Calculated properties

When an H atom (neighbours Zn at 1.64 Å (which has 3 O), In at 1.96 Å (5 O); nearest O at 2.74 and 2.74 Å) at interstitial H (charge -1; as H on metal; nearest metals Zn at 1.6 Å, In at 2.0 Å, Ga at 2.9 Å, Ga at 3.1 Å and In at 3.3 Å) in low-density a-InGaZnO4 (ρ = 5.24 g/cm³) is calculated with HSE06 on r2SCAN geometries (remark: such values missed their lab check, which had only other elements; a learned potential made the glass; usually not the lowest form at this charge), the quadrupole coupling C_Q of ²H is 0.065 MHz and the field-gradient asymmetry η is 0.32.
When an H atom (neighbours Ga at 1.57 Å (which has 3 O), Zn at 1.75 Å (4 O); nearest O at 2.31 and 2.47 Å) at an O vacancy holding one H (charge -1; as H on metal; the missing O was bonded to 1 Ga and 3 Zn; nearest metals Zn at 1.4 Å, Zn at 1.4 Å, Zn at 1.6 Å, Zn at 3.4 Å and Zn at 3.4 Å) in amorphous In-Ga-Zn oxide (In:Ga:Zn = 1:3:6) is calculated with HSE06 on r2SCAN geometries (remark: such values missed their lab check, which had only other elements; a learned potential made the glass; metals trap two of the electrons, and in HSE06 such forms are almost never as stable as charge +1), the quadrupole coupling C_Q of ²H is 0.098 MHz and the field-gradient asymmetry η is 0.16.